r2SCAN+SOC run on Zr3TiNb2Sb2 [I4mm, #107] finished: electronic DOS in a window of about ±0.4 eV centered on the Fermi energy = 0.676 states/eV per atom, mixing energy relative to Ti2NbSb and Zr2NbSb in the P4/mmm structure = 23.85 meV atom⁻¹
r²SCAN run on CdPbAsSb [Cm, #8] finished: electronic DOS in a window of about ±0.4 eV centered on the Fermi energy = 0.148 states/eV per atom, isotropic shear modulus μ (Hill approximation) = 15.46 GPa, Hill-averaged Young's modulus = 41.20 GPa, Voigt-Reuss-Hill Poisson ratio ν_VRH = 0.333, aggregate compressional wave velocity V_P = 3.079 km/s, transverse acoustic velocity v_T in polycrystalline form = 1.543 km/s
mBEEF run on AgAl7 [Fm-3m, #225], Cd_{Ag} center, site fraction 1/4 (remark: doubtful) finished: electronic DOS in a window of about ±0.4 eV centered on the Fermi energy = 0.323 states/eV per atom
AM05 run on Mo2Mn2VCo [C2/m, #12] finished: electronic DOS in a window of about ±0.4 eV centered on the Fermi energy = 1.241 states/eV per atom, mixing energy relative to Mo2Mn3Co and Mo2V3Co in the R-3m structure = -34.12 meV atom⁻¹
r2SCAN-L run on MgTiGa2 [P4/mmm, #123], Ti_{Ga}^× center, 32 atoms per supercell finished: electronic DOS in a window of about ±0.4 eV centered on the Fermi energy = 0.484 states/eV per atom
r²SCAN run on CoCuIn2 [P6/mmm], Al substituting for In (next to 3 Co, 3 Cu and 3 In), 1 in 18 finished: electronic DOS in a window of about ±0.4 eV centered on the Fermi energy = 0.364 states/eV per atom, near-E_F spin polarization = -26.53 %, net spin magnetization integrated over the cell = 13.01 μ_B, maximum local spin moment = 1.638 μ_B
r²SCAN run on Ga4SiGeO2 [C2, #5] finished: electronic DOS in a window of about ±0.4 eV centered on the Fermi energy = 0.095 states/eV per atom, mixing energy relative to Ga2SiO and Ga2GeO in the I-42d structure = 0.433 meV atom⁻¹
r2SCAN+SOC run on Ta5Nb2MoC8 [C2/m], neutral B interstitial, 32-atom cell finished: electronic DOS in a window of about ±0.4 eV centered on the Fermi energy = 0.284 states/eV per atom
r²SCAN run on NpSbTe [P4/nmm, #129], Te_{Sb}^× center, 24 atoms per supercell (remark: doubtful: the run may have ended in a false, metastable or unconverged electronic or spin state) finished: electronic DOS in a window of about ±0.4 eV centered on the Fermi energy = 0.445 states/eV per atom, near-E_F spin polarization = 55.45 %, net spin magnetization integrated over the cell = 30.45 μ_B, maximum local spin moment = 3.846 μ_B
HISS run on Zr3InN2 [P6_3/mmc, #194] finished: electronic DOS in a window of about ±0.4 eV centered on the Fermi energy = 0.372 states/eV per atom
r²SCAN run on Hf6PdIn2 [P-62m, #189], Hf_{i}^× center, 27 atoms per supercell finished: electronic DOS in a window of about ±0.4 eV centered on the Fermi energy = 0.793 states/eV per atom
r2SCAN+rVV10 run on Pt2Al [Pnma, #62], Ga_{Pt} center (site 1 of 2), site fraction 1/16 finished: electronic DOS in a window of about ±0.4 eV centered on the Fermi energy = 0.290 states/eV per atom
optB86b-vdW run on SrPdGe3 [I4mm, #107], Au_{Pd} center, site fraction 1/5 finished: electronic DOS in a window of about ±0.4 eV centered on the Fermi energy = 0.324 states/eV per atom
GGA-PBEsol run on TiV2Ir [F-43m, #216], Hf_{V} center (next to 4 Ti and 4 V), site fraction 1/16 finished: electronic DOS in a window of about ±0.4 eV centered on the Fermi energy = 0.841 states/eV per atom
rMS-RPBEl run on La2CeSn3Bi6 [C2/m, #12] finished: electronic DOS in a window of about ±0.4 eV centered on the Fermi energy = 0.886 states/eV per atom
HSE run on Ca3GaN [Pm-3m, #221], V_{N}^× center, 35 atoms per supercell finished: electronic DOS in a window of about ±0.4 eV centered on the Fermi energy = 0.530 states/eV per atom
r2SCAN+SOC run on NbMoPt14 [P4/mmm, #123], V_{Pt}^× center (site 1 of 5), 32 atoms per supercell finished: electronic DOS in a window of about ±0.4 eV centered on the Fermi energy = 0.909 states/eV per atom
r²SCAN run on RuRhAlSi [F-43m], neutral Al vacancy, 32-atom cell finished: electronic DOS in a window of about ±0.4 eV centered on the Fermi energy = 0.151 states/eV per atom
GGA-PBEsol run on Ta3Nb2Mo [Cmmm] finished: electronic DOS in a window of about ±0.4 eV centered on the Fermi energy = 1.148 states/eV per atom, mixing energy relative to Nb5Mo and Ta5Mo in the Cmmm structure = -17.66 meV atom⁻¹
optB88-vdW run on Sr2Ir4SnSb3 [P-4m2] finished: electronic DOS in a window of about ±0.4 eV centered on the Fermi energy = 0.557 states/eV per atom
r²SCAN run on Rb2AcOsO6 [Fm-3m, #225], Sr_{Rb} center, site fraction 1/8 finished: electronic DOS in a window of about ±0.4 eV centered on the Fermi energy = 0.544 states/eV per atom
HISS run on Y4Ir3Au [P4/mmm, #123], Ta_{Y} center (13-fold site), 25% Ta-doped finished: electronic DOS in a window of about ±0.4 eV centered on the Fermi energy = 0.411 states/eV per atom
HSE run on C54 TiSi2 [Fddd], Cr substituting for Si, 1 in 24 finished: electronic DOS in a window of about ±0.4 eV centered on the Fermi energy = 0.313 states/eV per atom
optPBE-vdW run on Ca3Mg7In4 [P-1, #2], Ba_{Ca} center (18-fold site), site fraction 1/6 finished: electronic DOS in a window of about ±0.4 eV centered on the Fermi energy = 0.508 states/eV per atom
DFT-LDA run on ZrSn3Te8 [P2/m, #10] finished: electronic DOS in a window of about ±0.4 eV centered on the Fermi energy = 0.580 states/eV per atom
HSE run on rock-salt ScS finished: electronic DOS in a window of about ±0.4 eV centered on the Fermi energy = 0.413 states/eV per atom
HSE run on NiSi [Pmmn, #59], Au_{Si} center, site fraction 1/16 finished: electronic DOS in a window of about ±0.4 eV centered on the Fermi energy = 0.149 states/eV per atom
r²SCAN run on YRu2CP [C2/c], Sr substituting for Y, 1 in 6 finished: electronic DOS in a window of about ±0.4 eV centered on the Fermi energy = 0.372 states/eV per atom
r²SCAN run on LaScNi10 [Pmmm, #47] finished: electronic DOS in a window of about ±0.4 eV centered on the Fermi energy = 0.893 states/eV per atom, near-E_F spin polarization = -50.52 %, maximum local spin moment = 0.528 μ_B
r2SCAN+rVV10 run on ordered TiP0.5Sb0.5 [P6_3/mmc, #194], Cd_{Sb} center, 25% Cd-doped finished: electronic DOS in a window of about ±0.4 eV centered on the Fermi energy = 0.552 states/eV per atom
DFT-LDA run on Ir3Ge [I4/mcm, #140] finished: electronic DOS in a window of about ±0.4 eV centered on the Fermi energy = 0.650 states/eV per atom
r²SCAN run on Ag3Zn2Al6 [R-3m, #166] finished: electronic DOS in a window of about ±0.4 eV centered on the Fermi energy = 0.312 states/eV per atom